Li$_{2}$H$_{6}$SO$_{3}$ in Amm2, no. 38
functional: RPA@r2SCAN
remark: doubtful: the cell and its end members may not have kept one structure
energy of mixing from LiH3O2 and LiH3S2 in the C2/m structure: 24.48 meV/atom

Li$_{2}$H$_{6}$S$_{3}$O in Cm, no. 8
functional: MACE-MPA-0+D3(BJ) (machine-learned potential)
remark: doubtful: the cell and its end members may not have kept one structure
energy of mixing from LiH3O2 and LiH3S2 in the C2/m structure: 70.08 meV/atom

LiH3SO in C2/m
functional: r2SCAN+D3(BJ)
remark: doubtful: the cell and its end members may not have kept one structure
energy of mixing from LiH3O2 and LiH3S2 in the C2/m structure: 77.76 meV/atom